## ScTiCo2 (P4/mmm)
DFT (LDA) results
DOS near EF (about ±0.2 eV): 0.971 states/eV per atom
mean Fermi velocity ⟨vF⟩: 2.673 10⁵ m/s
maximum site-projected spin moment: 0.000 Bohr magnetons

## RuCoNiSi6 (Imm2), under an applied pressure of 3 GPa
DFT-PBEsol results
DOS near EF (about ±0.2 eV): 0.330 states/eV per atom

## PdNiCuSn (Pmmm), applied [001]–[010] shear of +3.6%
MACE-MPA-0 (machine-learned potential) results
total energy per atom referenced to zero strain: 3.440 meV per atom
shear stress: 2.114 GPa

## Ba2SrRuS6 (I4/m)
DFT-r2SCAN results
volume: 24.9 Å³ per atom

## Mo3NbSe8 (P-6m2)
r²SCAN+D3(BJ) results
volume: 20.8 Å³ per atom

## CsNbS2 (P-6m2)
WC results
volume: 21.7 Å³ per atom

## NbMn2Fe (P4/mmm)
DFT-r2SCAN results
remark: doubtful: it relaxed to a cell whose proportions differ from the given one's by over 8%
Poisson's ratio from the Hill-averaged bulk and shear moduli: 0.331
longitudinal sound velocity vl (polycrystalline): 4.765 km s⁻¹
isotropic aggregate VS: 2.397 km s⁻¹
elastic-constant Debye temperature TD: 329.5 K

## Cs4Cu4Tl4BiSb3 (R3m)
PET-OMat-S (machine-learned potential) results
stiffness matrix element C44: 10.29 GPa
Poisson's ratio from the Hill-averaged bulk and shear moduli: 0.276
longitudinal sound velocity vl (polycrystalline): 2.376 km s⁻¹
isotropic aggregate VS: 1.322 km s⁻¹
elastic-constant Debye temperature TD: 134.0 K

## LuMn2Sn2 (I4/mmm), under biaxial strain of -4.5% in the (100) plane
PBEsol+DMFT results
remark: not the ground state
calculated energy gap: 0.00 eV

## IrAg2CuAl4 (P3m1)
DFT-PBEsol results
DOS near EF (about ±0.2 eV): 0.224 states/eV per atom

## MgCd2SSe2 (Cmc21)
PET-OMat-S (machine-learned potential) results
heat of formation: -0.86 eV per atom

## Hf3S2Te4 (P3m1)
r²SCAN+rVV10 results
DOS near EF (about ±0.2 eV): 0.140 states/eV per atom